Relaxed structures from a DFT study of interstitial Li in MgZn7Se8 (F-43m)

They can include metastable forms and reference structures, such as a clean host or a free molecule. Learned potentials proposed many of the starting structures, and made any amorphous part.

A periodic cell (LiMg4Se32Zn28, charge +1), relaxed in r2SCAN with forces of up to 0.10 eV/Å left:
65
Lattice="0 11.4043 0 -11.4043 0 0 0 0 11.4043" pbc="T T T"
Zn -5.695 0.006 0.006
Mg -0.028 0.029 0.028
Zn -8.553 2.848 0.009
Zn -2.851 2.846 0.001
Mg -5.662 5.664 0.032
Zn -0.013 5.688 0.011
Zn -2.851 8.551 0.009
Zn -8.553 8.549 0.09
Se -4.272 1.427 1.425
Se -1.429 4.27 1.428
Se -9.989 7.115 1.436
Se -7.115 9.988 1.433
Se -9.942 1.458 1.459
Se -7.161 4.241 1.457
Se -4.24 7.163 1.46
Se -1.457 9.944 1.456
Zn -8.553 0.007 2.85
Zn -2.85 -0.001 2.849
Zn -5.701 2.848 2.85
Zn -0.002 2.846 2.85
Zn -0.011 8.551 2.85
Zn -8.554 5.689 2.85
Zn -2.853 5.699 2.852
Zn -5.693 8.551 2.85
Se -7.162 1.46 4.238
Se -9.942 4.236 4.237
Se -1.461 7.162 4.239
Se -4.237 9.94 4.237
Se -1.427 1.428 4.271
Se -4.272 4.273 4.27
Se -7.116 7.117 4.26
Se -9.987 9.989 4.259
Zn -8.554 8.551 5.613
Mg -5.664 0.033 5.664
Zn -0.007 0.005 5.692
Zn -8.553 2.848 5.692
Zn -2.851 2.85 5.7
Zn -5.694 5.693 5.693
Mg -0.032 5.665 5.662
Zn -2.851 8.551 5.692
Se -9.986 1.437 7.114
Se -7.115 4.264 7.114
Se -9.961 7.141 7.139
Se -4.261 7.118 7.114
Se -7.139 9.963 7.138
Se -1.435 9.989 7.114
Se -4.239 1.46 7.162
Se -1.458 4.241 7.16
Zn -0.09 8.547 8.55
Zn -2.851 0.007 8.553
Zn -8.553 0.082 8.551
Zn -5.693 2.848 8.552
Zn -0.011 2.846 8.553
Zn -8.554 5.607 8.553
Zn -2.852 5.689 8.552
Li -8.548 8.53 8.556
Zn -5.613 8.551 8.553
Se -1.46 1.458 9.942
Se -4.238 4.236 9.94
Se -7.116 1.438 9.984
Se -9.991 4.262 9.989
Se -7.139 7.14 9.962
Se -1.437 7.114 9.988
Se -9.958 9.956 9.956
Se -4.261 9.989 9.986

A periodic cell (LiMg4Se32Zn28, charge +1), relaxed in r2SCAN:
65
Lattice="0 11.4043 0 -11.4043 0 0 0 0 11.4043" pbc="T T T"
Se -4.264 1.419 1.413
Se -7.142 4.262 1.438
Se -1.416 4.267 1.414
Se -9.988 7.144 1.412
Se -4.256 7.149 1.448
Se -7.139 9.99 1.412
Se -9.94 1.464 1.459
Se -1.46 9.946 1.452
Zn -8.557 0.002 2.85
Zn -11.402 2.848 2.85
Zn -5.698 2.779 2.846
Zn -8.626 5.708 2.844
Zn -5.714 8.618 2.848
Zn -0.006 8.557 2.848
Zn -2.85 11.399 2.848
Li -5.704 5.672 2.894
Zn -2.784 5.694 2.85
Se -7.172 1.458 4.245
Se -9.948 4.235 4.244
Se -1.457 7.17 4.244
Se -4.238 9.949 4.242
Se -1.419 1.42 4.264
Se -4.255 4.261 4.3
Se -7.143 7.144 4.295
Se -9.984 9.985 4.265
Mg -5.7 0.004 5.689
Zn -8.564 2.843 5.707
Mg 0.001 5.705 5.688
Zn -2.849 8.559 5.703
Zn -0.001 11.403 5.707
Zn -2.795 2.791 5.758
Zn -5.703 5.704 5.797
Zn -8.61 8.605 5.755
Se -9.979 1.427 7.128
Se -7.143 4.265 7.139
Se -4.262 7.144 7.139
Se -1.427 9.979 7.125
Se -4.251 1.446 7.164
Se -1.443 4.252 7.156
Se -9.96 7.155 7.161
Se -7.155 9.964 7.154
Zn -8.565 5.705 8.55
Zn -2.843 5.697 8.547
Zn -5.71 8.566 8.546
Zn -8.559 0.001 8.555
Zn -5.701 2.845 8.55
Zn 0 2.847 8.555
Zn -0.005 8.558 8.554
Zn -2.848 11.401 8.556
Se -1.457 1.457 9.941
Se -4.223 4.224 9.922
Se -7.185 7.187 9.92
Se -9.953 9.953 9.94
Se -7.122 1.426 9.972
Se -9.979 4.283 9.974
Se -1.425 7.124 9.971
Se -4.281 9.98 9.972
Mg -5.699 5.711 11.283
Zn -5.702 -0.001 11.4
Mg 0.001 0.006 11.401
Zn -8.583 2.82 11.365
Zn -2.844 2.843 11.396
Zn -0.002 5.702 11.4
Zn -8.567 8.566 11.394
Zn -2.826 8.577 11.368

A periodic cell (LiMg4Se32Zn28, charge +1), relaxed in r2SCAN:
65
Lattice="0 11.4043 0 -11.4043 0 0 0 0 11.4043" pbc="T T T"
Mg -11.379 0.005 0.002
Zn -5.69 -0.001 0.017
Zn -8.537 2.858 0.017
Zn -2.848 2.855 0.015
Zn -11.401 5.702 0.008
Mg -5.689 5.707 0
Zn -8.541 8.546 0.008
Zn -2.846 8.549 0.006
Se -4.264 1.423 1.437
Se -1.416 4.278 1.433
Se -9.957 7.123 1.429
Se -7.11 9.968 1.427
Se -1.444 9.957 1.448
Se -9.934 1.469 1.462
Se -7.142 4.248 1.467
Se -4.23 7.157 1.461
Zn -5.66 2.88 2.837
Zn -5.683 8.542 2.85
Zn -0.05 8.497 2.801
Zn -8.552 11.388 2.786
Zn -11.4 2.855 2.852
Zn -8.538 5.698 2.858
Zn -2.846 5.698 2.854
Zn -2.836 11.399 2.852
Se -9.937 4.246 4.239
Se -4.209 9.923 4.229
Se -7.138 1.449 4.263
Se -1.426 1.443 4.272
Se -4.26 4.278 4.291
Se -7.103 7.12 4.272
Se -1.452 7.149 4.256
Se -9.989 9.961 4.268
Mg -5.569 0.01 5.7
Zn -0.082 0.008 5.72
Zn -8.541 2.921 5.714
Zn -2.831 2.866 5.719
Mg -11.38 5.705 5.704
Zn -5.689 5.697 5.713
Zn -8.535 8.481 5.707
Zn -2.838 8.541 5.71
Li -8.599 11.393 5.715
Se -7.109 4.285 7.145
Se -4.265 7.131 7.131
Se -7.132 9.969 7.147
Se -9.988 1.448 7.159
Se -4.209 1.483 7.189
Se -1.443 4.267 7.164
Se -9.939 7.16 7.176
Se -1.429 9.965 7.153
Zn -8.535 0.008 8.638
Zn -2.84 0.002 8.575
Zn -5.684 2.859 8.57
Zn -0.049 2.91 8.622
Zn -8.547 5.705 8.559
Zn -2.847 5.707 8.569
Zn -11.395 8.546 8.573
Zn -5.659 8.527 8.592
Se -7.154 7.165 9.946
Se -7.103 1.441 9.998
Se -1.453 1.456 9.969
Se -4.23 4.246 9.956
Se -9.957 4.284 9.992
Se -1.415 7.131 9.986
Se -9.933 9.936 9.958
Se -4.266 9.987 9.987

A periodic cell (LiMg8Se64Zn56, charge +1), relaxed in r2SCAN:
129
Lattice="-11.4043 0 11.4043 0 11.4043 11.4043 -11.4043 11.4043 0" pbc="T T T"
Mg -0.03 0.027 0.031
Zn -2.85 2.849 0.003
Mg -5.668 5.665 0.032
Zn -8.552 8.553 0.103
Zn -0.004 2.849 2.85
Zn -2.85 0.003 2.85
Zn -5.698 2.85 2.852
Zn -8.545 5.696 2.867
Zn -2.851 5.698 2.851
Zn -5.695 8.545 2.867
Zn -11.411 8.561 2.868
Zn -8.561 11.412 2.868
Se -4.276 4.274 4.276
Se -7.128 7.127 4.281
Se -9.976 9.975 4.28
Se -12.829 12.827 4.276
Mg -5.67 0.027 5.671
Zn -8.545 2.867 5.695
Zn -2.852 2.85 5.698
Mg -11.399 5.704 5.706
Zn -5.703 5.701 5.702
Mg -0.03 5.666 5.67
Zn -2.867 8.545 5.694
Zn -14.238 8.561 5.695
Zn -8.554 8.554 5.709
Zn -11.405 11.404 5.702
Mg -5.706 11.398 5.706
Zn -8.561 14.239 5.695
Se -7.13 4.278 7.13
Se -4.281 7.127 7.128
Se -12.826 9.975 7.13
Se -9.977 12.824 7.129
Se -9.945 7.161 7.161
Se -7.163 9.943 7.162
Se -15.647 12.861 7.165
Se -12.865 15.644 7.165
Zn -5.695 2.868 8.545
Zn -2.867 5.696 8.544
Zn -14.239 11.412 8.546
Zn -11.412 14.239 8.545
Zn -8.553 0.103 8.552
Zn -11.411 2.868 8.561
Zn -14.239 5.697 8.561
Zn -8.553 5.711 8.553
Zn -17.003 8.554 8.554
Zn -11.397 8.554 8.553
Zn -5.71 8.553 8.553
Zn -0.103 8.553 8.551
Zn -8.553 11.398 8.553
Zn -2.868 11.412 8.56
Zn -5.696 14.239 8.561
Zn -8.553 17.004 8.553
Se -7.161 7.16 9.945
Se -9.943 9.943 9.943
Se -15.648 15.648 9.948
Se -9.977 4.279 9.976
Se -12.825 7.128 9.978
Se -15.661 9.988 9.99
Se -4.28 9.975 9.976
Se -18.521 12.846 9.989
Se -7.128 12.824 9.977
Se -12.86 12.86 9.95
Se -9.988 15.66 9.989
Se -12.847 18.52 9.988
Zn -8.561 2.868 11.411
Zn -11.405 5.701 11.404
Mg -5.705 5.704 11.4
Zn -14.239 8.546 11.411
Zn -8.553 8.553 11.396
Zn -2.868 8.561 11.41
Zn -17.1 11.411 11.411
Mg -11.399 11.398 11.4
Zn -5.702 11.404 11.404
Zn -8.546 14.239 11.411
Zn -14.255 14.256 11.401
Zn -11.41 17.101 11.41
Se -12.83 4.273 12.83
Se -9.977 7.128 12.825
Se -18.521 9.987 12.849
Se -7.13 9.975 12.826
Se -15.68 12.83 12.831
Se -4.276 12.827 12.829
Se -12.831 15.679 12.831
Se -9.988 18.52 12.848
Se -15.646 7.163 12.864
Se -12.862 9.948 12.862
Se -21.345 12.861 12.863
Se -9.949 12.86 12.86
Se -18.562 15.648 12.862
Se -7.165 15.644 12.865
Se -15.649 18.56 12.86
Se -12.864 21.343 12.864
Zn -8.561 5.697 14.238
Zn -11.412 8.545 14.239
Zn -5.696 8.561 14.238
Zn -8.546 11.412 14.238
Zn -14.256 11.402 14.255
Zn -17.11 14.257 14.256
Zn -11.402 14.256 14.254
Zn -14.256 17.111 14.255
Se -12.863 7.162 15.647
Se -15.648 9.947 15.648
Se -7.164 12.861 15.648
Se -21.344 15.643 15.645
Se -9.948 15.648 15.648
Se -15.645 21.342 15.645
Se -9.99 9.988 15.661
Se -12.831 12.831 15.679
Se -18.561 12.859 15.65
Se -15.681 15.68 15.68
Se -18.522 18.52 15.662
Se -12.86 18.56 15.65
Zn -8.555 8.555 17.003
Zn -11.412 11.412 17.099
Zn -14.257 14.257 17.109
Zn -17.102 17.102 17.101
Se -12.849 9.987 18.52
Se -9.989 12.846 18.52
Se -18.522 15.66 18.522
Se -15.662 18.52 18.522
Se -15.65 12.86 18.561
Se -12.862 15.648 18.562
Se -21.36 18.552 18.553
Se -18.556 21.356 18.556
Li -19.955 19.945 19.961
Se -12.862 12.861 21.346
Se -15.644 15.643 21.344
Se -18.552 18.551 21.362
Se -21.357 21.356 21.358

A periodic cell (LiMg4Se32Zn28, charge +1), relaxed in r2SCAN:
65
Lattice="0 11.4043 0 -11.4043 0 0 0 0 11.4043" pbc="T T T"
Zn -5.725 0.023 0.028
Mg -0.003 0.01 0.002
Zn -8.548 2.835 0.033
Zn -2.862 2.856 0.011
Mg -5.703 5.71 0.004
Zn -0.03 5.72 0.028
Zn -2.84 8.547 0.031
Zn -8.57 8.562 0.004
Se -4.282 1.435 1.432
Se -1.437 4.281 1.434
Se -9.977 7.134 1.431
Se -7.135 9.973 1.43
Se -9.96 1.466 1.467
Se -7.166 4.264 1.462
Se -4.26 7.171 1.468
Se -1.464 9.964 1.459
Zn -8.547 0.025 2.834
Zn -5.73 2.84 2.838
Zn -2.842 5.728 2.841
Zn -0.033 8.548 2.832
Zn -2.861 0.008 2.859
Zn -0.014 2.857 2.862
Zn -8.576 5.694 2.864
Zn -5.702 8.569 2.869
Se -4.235 4.238 4.232
Se -10.036 10.039 4.226
Se -1.438 1.437 4.282
Se -7.17 1.464 4.255
Se -9.961 4.248 4.253
Se -7.138 7.137 4.307
Se -1.466 7.17 4.256
Se -4.251 9.959 4.251
Zn -5.618 5.613 5.615
Zn -8.665 8.662 5.61
Mg -5.705 0.009 5.704
Zn -0.032 0.027 5.724
Zn -2.843 2.842 5.731
Zn -8.574 2.856 5.698
Mg -0.002 5.712 5.704
Zn -2.866 8.568 5.698
Se -9.976 1.431 7.136
Se -7.131 4.306 7.13
Se -4.308 7.135 7.133
Li -7.163 7.176 7.132
Se -1.431 9.973 7.133
Se -4.258 1.464 7.17
Se -1.461 4.263 7.164
Se -9.914 7.163 7.167
Se -7.163 9.921 7.161
Zn -2.838 0.022 8.546
Zn -0.032 2.833 8.547
Zn -5.699 2.857 8.574
Zn -2.864 5.692 8.572
Zn -0.005 8.56 8.57
Zn -8.569 11.403 8.571
Zn -8.648 5.591 8.655
Zn -5.607 8.647 8.657
Se -7.166 7.162 9.917
Se -7.136 1.431 9.976
Se -1.469 1.464 9.957
Se -10.037 4.227 10.035
Se -4.253 4.249 9.959
Se -1.435 7.133 9.976
Se -9.952 9.947 9.952
Se -4.233 10.033 10.029

A periodic cell (LiMg4Se32Zn28, charge +1), relaxed in HSE06:
65
Lattice="0 11.4043 0 -11.4043 0 0 0 0 11.4043" pbc="T T T"
Zn -5.695 0.005 0.006
Mg -0.02 0.023 0.02
Zn -8.553 2.848 0.009
Zn -2.852 2.845 0.003
Mg -5.672 5.674 0.023
Zn -0.011 5.689 0.009
Zn -2.851 8.552 0.009
Zn -8.554 8.548 0.097
Se -4.274 1.426 1.426
Se -1.428 4.272 1.427
Se -9.99 7.113 1.437
Se -7.115 9.989 1.435
Se -9.945 1.454 1.454
Se -7.157 4.245 1.452
Se -4.243 7.158 1.454
Se -1.452 9.947 1.451
Zn -2.85 0 2.848
Zn -5.7 2.849 2.85
Zn -8.552 5.689 2.849
Zn -0.011 8.551 2.85
Zn -8.554 0.006 2.851
Zn -0.004 2.846 2.85
Zn -2.853 5.696 2.853
Zn -5.693 8.55 2.85
Se -7.158 1.455 4.243
Se -9.944 4.242 4.242
Se -1.455 7.159 4.243
Se -4.243 9.945 4.242
Se -1.427 1.426 4.272
Se -4.274 4.273 4.273
Se -7.115 7.116 4.26
Se -9.988 9.989 4.261
Zn -8.553 8.551 5.606
Mg -5.673 0.025 5.673
Zn -0.008 0.005 5.694
Zn -8.553 2.847 5.692
Zn -2.85 2.849 5.699
Zn -5.695 5.693 5.694
Mg -0.022 5.674 5.671
Zn -2.852 8.55 5.692
Se -9.987 1.437 7.114
Se -7.115 4.262 7.113
Se -4.261 7.115 7.114
Se -7.15 9.952 7.149
Se -1.436 9.988 7.113
Se -4.243 1.455 7.157
Se -1.453 4.246 7.156
Se -9.95 7.152 7.15
Zn -2.851 0.006 8.552
Zn -8.552 0.091 8.55
Zn -5.693 2.847 8.552
Zn -0.011 2.848 8.551
Zn -8.555 5.6 8.553
Zn -2.85 5.688 8.551
Li -8.549 8.537 8.554
Zn -0.098 8.548 8.552
Zn -5.607 8.551 8.552
Se -1.454 1.454 9.944
Se -4.244 4.242 9.943
Se -7.151 7.151 9.95
Se -9.948 9.948 9.947
Se -7.116 1.437 9.986
Se -9.99 4.261 9.989
Se -1.438 7.114 9.988
Se -4.262 9.989 9.986

A periodic cell (LiMg4Se32Zn28, net moment 1 μB), relaxed in HSE06:
65
Lattice="0 11.4043 0 -11.4043 0 0 0 0 11.4043" pbc="T T T"
Zn -5.693 0.006 0.007
Mg -0.024 0.022 0.023
Zn -2.853 2.845 0.006
Zn -8.55 2.851 0.005
Mg -5.674 5.673 0.024
Zn -0.009 5.69 0.008
Zn -2.847 8.554 0.006
Zn -8.555 8.547 0.099
Se -4.273 1.426 1.427
Se -1.428 4.271 1.427
Se -9.992 7.111 1.437
Se -7.114 9.989 1.437
Se -9.945 1.455 1.454
Se -7.157 4.243 1.454
Se -4.243 7.158 1.454
Se -1.455 9.946 1.454
Zn -2.848 0.003 2.846
Zn -5.696 2.851 2.847
Zn -8.549 5.692 2.846
Zn -0.007 8.554 2.846
Zn -8.555 0.002 2.852
Zn -0.007 2.845 2.852
Zn -2.853 5.692 2.853
Zn -5.697 8.548 2.852
Se -7.158 1.455 4.242
Se -9.945 4.243 4.241
Se -1.455 7.158 4.242
Se -4.243 9.944 4.242
Se -1.428 1.426 4.272
Se -4.273 4.271 4.272
Se -7.114 7.111 4.26
Se -9.993 9.989 4.261
Zn -8.548 8.556 5.601
Mg -5.675 0.023 5.674
Zn -0.008 0.007 5.692
Zn -8.555 2.845 5.696
Zn -2.848 2.851 5.695
Zn -5.693 5.691 5.691
Mg -0.024 5.673 5.674
Zn -2.853 8.548 5.696
Se -9.992 1.437 7.113
Se -7.114 4.261 7.113
Se -4.261 7.111 7.113
Se -9.95 7.152 7.15
Se -7.15 9.952 7.15
Se -1.438 9.989 7.113
Se -4.243 1.456 7.158
Se -1.455 4.243 7.156
Zn -8.547 0.096 8.546
Zn -0.006 2.851 8.549
Zn -2.847 5.692 8.548
Zn -5.601 8.556 8.546
Zn -2.853 0.002 8.554
Zn -5.697 2.846 8.554
Zn -8.555 5.598 8.554
Li -8.55 8.544 8.552
Zn -0.1 8.547 8.554
Se -1.455 1.455 9.944
Se -4.242 4.243 9.943
Se -7.15 7.152 9.95
Se -9.949 9.95 9.948
Se -7.114 1.437 9.991
Se -9.991 4.26 9.991
Se -1.439 7.112 9.99
Se -4.262 9.989 9.991

A periodic cell (LiMg4Se32Zn28, charge +1), relaxed in DD-RSH-CAM:
65
Lattice="0 11.4043 0 -11.4043 0 0 0 0 11.4043" pbc="T T T"
Zn -5.693 0.007 0.007
Mg -0.014 0.018 0.013
Zn -8.552 2.848 0.011
Zn -2.851 2.846 0.001
Mg -5.676 5.681 0.016
Zn -0.012 5.688 0.01
Zn -2.85 8.552 0.011
Zn -8.554 8.548 0.102
Se -9.952 1.446 1.447
Se -4.273 1.427 1.427
Se -7.149 4.254 1.443
Se -1.43 4.27 1.429
Se -9.992 7.111 1.439
Se -4.251 7.151 1.447
Se -7.114 9.99 1.438
Se -1.444 9.954 1.443
Zn -5.702 2.849 2.849
Zn -8.552 5.687 2.849
Zn -5.691 8.55 2.85
Zn -0.012 8.551 2.849
Zn -2.849 11.402 2.848
Zn -8.553 0.008 2.851
Zn -0.002 2.846 2.85
Zn -2.853 5.697 2.852
Se -9.951 4.249 4.25
Se -4.251 9.952 4.25
Se -7.151 1.447 4.251
Se -1.429 1.427 4.271
Se -4.273 4.271 4.272
Se -7.114 7.114 4.259
Se -1.448 7.151 4.251
Se -9.99 9.99 4.259
Zn -8.553 8.552 5.601
Mg -5.678 0.02 5.678
Zn -0.009 0.007 5.692
Zn -8.553 2.847 5.69
Zn -2.85 2.85 5.701
Zn -5.694 5.691 5.692
Mg -0.016 5.681 5.676
Zn -2.851 8.55 5.69
Se -9.99 1.439 7.113
Se -7.113 4.26 7.112
Se -1.445 4.254 7.148
Se -4.259 7.113 7.113
Se -7.151 9.951 7.15
Se -1.439 9.99 7.112
Se -4.251 1.447 7.151
Se -9.949 7.153 7.152
Zn -2.851 0.008 8.552
Zn -8.552 0.095 8.55
Zn -5.691 2.847 8.552
Zn -0.013 2.848 8.551
Zn -8.555 5.595 8.553
Zn -2.85 5.686 8.551
Li -8.549 8.537 8.554
Zn -0.102 8.548 8.551
Zn -5.602 8.551 8.551
Se -7.153 7.152 9.949
Se -9.947 9.947 9.946
Se -7.114 1.439 9.989
Se -1.447 1.446 9.951
Se -4.251 4.249 9.951
Se -9.992 4.258 9.991
Se -1.441 7.112 9.99
Se -4.26 9.99 9.989

A periodic cell (LiMg4Se32Zn28, net moment 1 μB), relaxed in DD-RSH-CAM:
65
Lattice="0 11.4043 0 -11.4043 0 0 0 0 11.4043" pbc="T T T"
Zn -5.693 0.007 0.009
Mg -0.017 0.017 0.016
Zn -2.852 2.845 0.004
Zn -8.55 2.851 0.008
Mg -5.679 5.679 0.017
Zn -0.011 5.688 0.01
Zn -2.847 8.554 0.008
Zn -8.554 8.548 0.103
Se -9.953 1.447 1.447
Se -4.272 1.427 1.428
Se -7.149 4.252 1.445
Se -1.431 4.269 1.429
Se -9.993 7.11 1.439
Se -4.251 7.15 1.447
Se -7.113 9.99 1.44
Se -1.446 9.954 1.445
Zn -2.848 0.001 2.846
Zn -5.698 2.851 2.847
Zn -8.549 5.689 2.846
Zn -0.009 8.553 2.846
Zn -8.555 0.005 2.851
Zn -0.005 2.845 2.851
Zn -2.853 5.694 2.852
Zn -5.695 8.549 2.851
Se -9.952 4.25 4.249
Se -4.251 9.951 4.25
Se -7.151 1.447 4.25
Se -1.43 1.427 4.271
Se -4.272 4.27 4.271
Se -7.112 7.109 4.258
Se -1.448 7.15 4.25
Se -9.995 9.991 4.258
Zn -8.548 8.556 5.596
Mg -5.68 0.018 5.679
Zn -0.01 0.007 5.691
Zn -8.554 2.846 5.693
Zn -2.848 2.851 5.697
Zn -5.692 5.689 5.691
Mg -0.018 5.679 5.679
Zn -2.852 8.548 5.693
Se -9.994 1.44 7.111
Se -7.113 4.258 7.112
Se -1.446 4.252 7.148
Se -4.259 7.109 7.111
Se -1.441 9.99 7.112
Se -4.251 1.448 7.151
Se -9.95 7.153 7.151
Se -7.151 9.951 7.15
Zn -8.547 0.1 8.546
Zn -0.009 2.851 8.549
Zn -2.847 5.689 8.548
Zn -5.597 8.555 8.547
Zn -2.852 0.005 8.554
Zn -5.695 2.846 8.553
Zn -8.554 5.594 8.554
Li -8.55 8.544 8.552
Zn -0.104 8.548 8.553
Se -7.152 7.153 9.949
Se -9.949 9.949 9.947
Se -7.112 1.439 9.993
Se -1.448 1.447 9.952
Se -4.25 4.25 9.951
Se -9.993 4.259 9.992
Se -1.44 7.11 9.992
Se -4.259 9.991 9.993
